First-principles data

- BaAgBr3 in C2/m: HISS calculated energy band gap 4.60 eV
- TiGeSi2O8 in Immm: SevenNet-l3i5 (machine-learned potential) polycrystalline transverse sound velocity 5.540 km s⁻¹, Debye temperature (elastic) 878.4 K
- InAlPAs in Pmm2, biaxial ε∥ = +1%, (001) plane: M06-SX calculated energy band gap 1.92 eV
- TaWS2Se2 in P3m1, biaxial ε∥ = +1%, (0001) plane: HSEsol calculated energy band gap 0.00 eV
- Ti3S5Se in Cm, with the lattice vectors of Hf3S5Se: HSE06+D3(BJ) calculated energy band gap 0.88 eV
- ordered Mg0.5Zn0.5Te in P-4m2: DFT-PBEsol lowest optical phonon frequency at Γ (imaginary shown as negative) 39.35 cm-1, mean electronic dielectric constant ε∞ 7.131, direction-averaged n(0) 2.670, extraordinary minus ordinary refractive index -0.054
- ordered Ca5Mg0.5Cd0.5 in I4/mmm: DFT-PBEsol bulk modulus K 21 GPa
- Ru2AlP in P4/mmm: SCAN V/N 12.6 A^3/atom
- InGa4As4P in Imm2: DFT-PBEsol orientationally averaged effective hole mass (harmonic average) 0.070 mₑ, arithmetic mean of the Voigt and Reuss shear moduli 39.97 GPa, Young's modulus (Voigt–Reuss–Hill average) 100.4 GPa, Poisson's ratio from the Hill-averaged bulk and shear moduli 0.256, Vickers hardness HV from an empirical formula 6.036 GPa
- Sc6WO12 in R-3, on the lattice of Ti6WO12: HISS calculated energy band gap 5.62 eV
- Ni2Ga2Sn in P-3m1, -4.5% biaxial strain in the (0001) plane: DFT-PBEsol average DOS within approximately ±0.2 eV of the Fermi level 0.284 states/eV per atom, E_strain 42.23 meV/atom, mean in-plane stress σ∥ (positive = tensile) -9.911 GPa
- bismuth oxytelluride (Bi2O2Te) in I4/mmm, (110) plane strained biaxially by +1.6%, remaining dimensions unchanged: DFT-PBEsol (remark: without LO-TO splitting) highest Γ-point phonon frequency 389 cm-1
- Pb2OFBr in Cmme: DFT (r2SCAN) maximum zone-centre vibrational frequency of the computational cell 441.7 cm-1
- FeGa2Si in P63/mmc, -3.6% biaxial strain in the (0001) plane: DFT (r2SCAN) (remark: without LO-TO splitting) highest Γ-point phonon frequency 461 cm-1
- ordered Cd0.5Zn0.5Sc in P4/mmm: DFT-PBEsol V/N 19.5 A^3/atom
- Ga6P3SbAs2 in Cm: GFN1-xTB (tight binding) lowest optical phonon frequency at Γ (imaginary shown as negative) 35.16 cm-1